{"formula": "alpha-Al2O3", "sg": "R-3c", "case": "Cl on O's site next to Ge on Al's site, charge +1, spin 1/2, about C1 symmetry, nucleus: O with 3 Al at 1.85 to 2.01 Å and 1 Ge at 2.18 Å, 2.18 Å from the atom with the most spin", "xc": "HSE06", "remark": "this charge is never the stable one; the sign means little, as η is near 1", "quadrupole coupling eQVzz/h of ¹⁷O [MHz]": -1.91, "field-gradient asymmetry η": 0.96}
{"formula": "HfO2", "sg": "Pca21", "case": "Si on Hf's site next to a vacancy of O, charge -1, spin 1/2, on the O site with 3 Hf at a mean 2.10 Å, about C1 symmetry, nucleus: O with 3 Hf at 2.02 to 2.09 Å, 3.05 Å from the atom with the most spin", "xc": "HSE06", "remark": "the electron may be partly the host's own; the sign means little, as η is near 1", "quadrupole coupling eQVzz/h of ¹⁷O [MHz]": -0.88, "field-gradient asymmetry η": 0.90}